DFT-HSE06 run on PtVMoSe6 (Cm) (remark: doubtful: it includes the strain energy of another functional's geometry) finished: E_f = -0.58 eV/atom